First-principles data

- P21/c monoclinic phase of HfO₂ with Pr dopants at 18.8% of cation sites and charge-neutralizing O vacancies at 4.69% of sites, stress-free, one quasi-random Hf26Pr6O61 cell: DFT (LDA) (remark: not checked against measurements) mean optical dielectric constant 4.85
- P21/c monoclinic phase of Hf₀.₅Zr₀.₅O₂ with Ag dopants at 6.25% of cation sites and charge-neutralizing O vacancies at 4.69% of sites, stress-free, one quasi-random Hf15Zr15Ag2O61 cell: DFT-PBEsol (remark: not checked against measurements) mean optical dielectric constant 5.13
- polar orthorhombic ZrO₂ (No. 29) with 3.12% of the anions replaced by C and 3.12% of the O sites vacant to balance charge, stress-free, Zr32C2O60 cell: DFT-HSE06 (remark: not checked against measurements) mean optical dielectric constant 4.92
- Sr/Mo co-doped tetragonal HfO₂ (P42/nmc) with 6.25% Sr and 6.25% Mo on the cation sites, stress-free, one quasi-random Hf28Sr2Mo2O64 cell: r2SCAN+rVV10 (remark: not checked against measurements; the tetragonal cell is distorted, and is tetragonal only on average) mean optical dielectric constant 4.82
- Pca2₁ HfO₂ with Y on 3.12% and P on 3.12% of the cation sites, stress-free, one quasi-random Hf30YPO64 cell: DFT-HSE06 (remark: not checked against measurements) mean optical dielectric constant 4.33
- Sr/W co-substituted Hf₀.₅Zr₀.₅O₂ (monoclinic, P21/c) with cation fractions of 6.25% and 6.25%, respectively, stress-free, one quasi-random Hf14Zr14Sr2W2O64 cell: DFT-r2SCAN (remark: not checked against measurements) mean optical dielectric constant 4.77
- polar orthorhombic (Pca21) Hf0.5Zr0.5O2 with Ge on 3.12% of the cation sites and Ce on 3.12% of the cation sites, stress-free, one quasi-random Hf15Zr15GeCeO64 cell: DFT-HSE06 (remark: not checked against measurements) mean optical dielectric constant 4.57
- polar orthorhombic (Pca21) Hf0.5Zr0.5O2 with Sc on 12.5% of the cation sites and W on 6.25% of the cation sites, stress-free, one quasi-random Hf13Zr13Sc4W2O64 cell: DFT-HSE06 (remark: not checked against measurements) mean optical dielectric constant 4.60